Simulation summary

Y3Sc2Ga3N8 (Cm, No. 8) by DFT-LDA => V/N 12.2 A^3/atom
Ta2Ti3Si (P63/mmc, No. 194) by PET-OMat-S (machine-learned potential) (remark: doubtful: it relaxed to a cell whose proportions differ from the given one's by over 8%) => bulk elastic modulus 142 GPa
TaMo2B6 (P6/mmm) by GGA-PBEsol => lattice parameter a 3.057 Å, unit cell dimension c 9.752 Å, density 9.207 g/cc, nearest-neighbor distance averaged over all atoms 1.975 Å, shortest B–neighbor distance in the first coordination shell 1.765 Å, maximum distance from B to its first-shell neighbors 1.765 Å
TaVO5 (P2/m), +3% biaxial strain in the (001) plane by GGA-PBE => calculated minimum direct band gap 1.321 eV